First-principles data

Task: estimate the PET-OMat-S (machine-learned potential) result for KLuTe4 (space group P4/nbm).
Answer: bulk modulus B 26 GPa

Task: estimate the SevenNet-l3i5 (machine-learned potential) result for Co5AlMo2 (space group Amm2, orthorhombic).
Answer: bulk modulus B 218 GPa

Task: estimate the r²SCAN result for Al4Ni3Ru (space group P4/mmm, tetragonal).
Answer: bulk modulus B 188 GPa

Q: What does PBEsol give for WRhNi2 (space group P4/mmm) (on the lattice of TaRhNi2)?
A: The bulk modulus B is 251 GPa.

Task: estimate the PBEsol result for Ga2CdZnBa (space group Imm2, orthorhombic) (lattice parameters set to BaZnInGa2 values).
Answer: bulk modulus B 48 GPa

Q: What does r²SCAN give for Ag3K2FrSb2 (space group R-3m, rhombohedral) (lattice parameters set to FrRb2Ag3Sb2 values)?
A: The bulk modulus B is 15 GPa.

Task: estimate the PBEsol result for Lu3CP (space group Cmcm, orthorhombic) (lattice parameters set to Sc3CP values).
Answer: bulk modulus B 164 GPa

Q: What does r²SCAN give for MoNb5 (space group P-3m1, trigonal)?
A: The bulk modulus B is 188 GPa.

Task: estimate the PBEsol result for Ca4SeTe3 (space group Cmmm, orthorhombic).
Answer: bulk modulus B 43 GPa

Q: What does PET-OMat-S (machine-learned potential) give for In4Zr4TiHf (space group P4/m, tetragonal)?
A: The bulk modulus B is 94 GPa.

Task: estimate the MACE-MPA-0 (machine-learned potential) result for GaIn2SbAs4 (space group I-42m, tetragonal).
Answer: bulk modulus B 46 GPa

Q: What does HSE12s give for SrIn (space group R-3m) (started as R-3m)?
A: The bulk modulus B is 22 GPa.

Task: estimate the LDA result for Ir4YMg (space group F-43m, cubic).
Answer: bulk modulus B 238 GPa

Task: estimate the r²SCAN result for RbCN (space group Pmmn, orthorhombic).
Answer: bulk modulus B 15 GPa

Q: What does MACE-MPA-0 (machine-learned potential) give for BiTh (space group Imma, orthorhombic)?
A: The bulk modulus B is 68 GPa.

Q: What does PET-OMat-S (machine-learned potential) give for AuSi (space group P63/mmc, hexagonal)?
A: The bulk modulus B is 103 GPa.